DFT results

## Pb$_2$HgSeTe$_2$ (space group Imm2)
HSE06 results
calculated band gap: 0.00 eV

## Rh$_2$Ru (space group Immm)
LDA results
calculated band gap: 0.00 eV

## Ca$_2$Mg$_2$AsSe$_2$Cl (space group Imm2)
r²SCAN results
calculated band gap: 2.14 eV

## ordered YHf$_{0.5}$Ti$_{1.5}$Ir$_2$ (space group C222), +0.8% uniaxial deformation along [100]
r²SCAN results
calculated band gap: 0.00 eV